crystal; space group; functional; remark; result; measured
tetragonal MgCrAs2; I-42d, tetragonal; PBE; -; "maximum local moment m_max 2.20 μB; saturation magnetization 0.24 T; magnitude of the spin polarisation P at the Fermi energy 100 %; energetic preference for ferromagnetism over the lowest-lying alternative ordering 83 meV per magnetic atom"; -
Sr2Mn2CuP2N; Immm; r2SCAN; -; "maximum local moment m_max 3.55 μB; saturation magnetization 0.00 T; energetic preference for ferromagnetism over the lowest-lying alternative ordering -500.6 meV per magnetic atom"; -
tetragonal UMn4P2; P42/mnm, tetragonal; r2SCAN+rVV10; -; "maximum local moment m_max 3.11 μB; saturation magnetization 0.00 T; magnitude of the spin polarisation P at the Fermi energy 0.0 %; energetic preference for ferromagnetism over the lowest-lying alternative ordering -185 meV per magnetic atom"; -
γ-trititanium pentaoxide; -; r2SCAN+U; -; "maximum local moment m_max 0.61 μB; saturation magnetization 0.27 T"; -
monoclinic Cs4CrAgAs3; Pm, monoclinic; r2SCAN+rVV10; -; "maximum local moment m_max 3.35 μB; saturation magnetization 0.00 T; energetic preference for ferromagnetism over the lowest-lying alternative ordering -94 meV per magnetic atom"; -
CoTeO3; Pnma; r2SCAN+rVV10; -; "maximum local moment m_max 2.53 μB; saturation magnetization 0.00 T; energetic preference for ferromagnetism over the lowest-lying alternative ordering -19 meV per magnetic atom"; -
FeIF; P42/mmc; r2SCAN+U; -; "maximum local moment m_max 3.38 μB; saturation magnetization 0.00 T; energetic preference for ferromagnetism over the lowest-lying alternative ordering -25.4 meV per magnetic atom"; -
NaMnF4; C2/c; r2SCAN+U+rVV10; -; "maximum local moment m_max 3.22 μB; saturation magnetization 0.00 T; energetic preference for ferromagnetism over the lowest-lying alternative ordering -4 meV per magnetic atom"; NaMnF4 (P21/c): ordered moment 3.52 μB (for Mn, neutron diffraction)
CsFeTiO4; F-43m; r2SCAN+U+rVV10; -; "maximum local moment m_max 3.78 μB; saturation magnetization 0.00 T; energetic preference for ferromagnetism over the lowest-lying alternative ordering -8 meV per magnetic atom"; -
hexagonal EuIn2; P63/mmc, hexagonal; PBE; -; "maximum local moment m_max 6.84 μB; saturation magnetization 0.95 T; magnitude of the spin polarisation P at the Fermi energy 53 %; energetic preference for ferromagnetism over the lowest-lying alternative ordering 4 meV per magnetic atom"; -
cubic caesium hexafluoromanganate(IV); Fm-3m, cubic; r2SCAN+U+rVV10; the magnetic order is undecided; "maximum local moment m_max 2.50 μB; saturation magnetization 0.20 T; energetic preference for ferromagnetism over the lowest-lying alternative ordering 0.0 meV per magnetic atom"; -
orthorhombic K4ScCr2F12; Fdd2, orthorhombic; r2SCAN+U; -; "maximum local moment m_max 3.09 μB; saturation magnetization 0.00 T; energetic preference for ferromagnetism over the lowest-lying alternative ordering -6.4 meV per magnetic atom"; -
orthorhombic LiBaMnO3; Cmcm, orthorhombic; r2SCAN+U; -; "maximum local moment m_max 3.22 μB; saturation magnetization 0.00 T; energetic preference for ferromagnetism over the lowest-lying alternative ordering -34 meV per magnetic atom"; -
hexagonal ScMnGe; P-62m, hexagonal; PBE; -; "maximum local moment m_max 2.31 μB; saturation magnetization 0.51 T; magnitude of the spin polarisation P at the Fermi energy 40 %; energetic preference for ferromagnetism over the lowest-lying alternative ordering 6.4 meV per magnetic atom"; -
orthorhombic ferrosoferric oxide; Cmc21, orthorhombic; r2SCAN+U; -; "maximum local moment m_max 3.90 μB; saturation magnetization 0.67 T; energetic preference for ferromagnetism over the lowest-lying alternative ordering -94 meV per magnetic atom"; Fe3O4 (Fd-3m): ordered moment 3.82 μB (for Fe, A site, polarized neutron diffraction), saturation magnetisation 0.603 T (bulk value)
MnNi2Be2; P4mm; r2SCAN; -; "maximum local moment m_max 3.60 μB; saturation magnetization 0.00 T; magnitude of the spin polarisation P at the Fermi energy 0.0 %"; -
orthorhombic Re7CoN2; Pmm2, orthorhombic; r2SCAN; -; "maximum local moment m_max 1.13 μB; saturation magnetization 0.00 T; magnitude of the spin polarisation P at the Fermi energy 0.0 %; energetic preference for ferromagnetism over the lowest-lying alternative ordering -9 meV per magnetic atom"; -
orthorhombic CaMnCr2O6; Amm2, orthorhombic; r2SCAN+U; -; "maximum local moment m_max 2.63 μB; saturation magnetization 0.00 T; energetic preference for ferromagnetism over the lowest-lying alternative ordering -26 meV per magnetic atom"; -
Ti6FeSb; P42/mnm; r2SCAN; -; "maximum local moment m_max 2.56 μB; saturation magnetization 0.00 T; magnitude of the spin polarisation P at the Fermi energy 0.0 %; energetic preference for ferromagnetism over the lowest-lying alternative ordering -44 meV per magnetic atom"; -
orthorhombic MnTi5Sb2O16; Pmmm, orthorhombic; r2SCAN+U; -; "maximum local moment m_max 4.02 μB; saturation magnetization 0.00 T; energetic preference for ferromagnetism over the lowest-lying alternative ordering -6 meV per magnetic atom"; -
monoclinic Cs4Fe3F13; P2/m, monoclinic; r2SCAN+U; -; "maximum local moment m_max 4.04 μB; saturation magnetization 0.00 T; energetic preference for ferromagnetism over the lowest-lying alternative ordering -78 meV per magnetic atom"; -
orthorhombic La2MnO4; Cmce, orthorhombic; r2SCAN+U; -; "maximum local moment m_max 4.04 μB; saturation magnetization 0.00 T; energetic preference for ferromagnetism over the lowest-lying alternative ordering -64.2 meV per magnetic atom"; -
CsCrICl2; I4/mcm; r2SCAN; -; "maximum local moment m_max 3.47 μB; saturation magnetization 0.30 T; magnitude of the spin polarisation P at the Fermi energy 100 %; energetic preference for ferromagnetism over the lowest-lying alternative ordering 11 meV per magnetic atom"; -
monoclinic Ni2TiS4; C2/m, monoclinic; r2SCAN; -; "maximum local moment m_max 1.18 μB; saturation magnetization 0.00 T; magnitude of the spin polarisation P at the Fermi energy 0.0 %; energetic preference for ferromagnetism over the lowest-lying alternative ordering -93 meV per magnetic atom"; -